Simulation summary

Calculations on BiFeIrO6 [P-31c, No. 163] with r2SCAN+U yield a formation enthalpy of -1.1 eV atom⁻¹.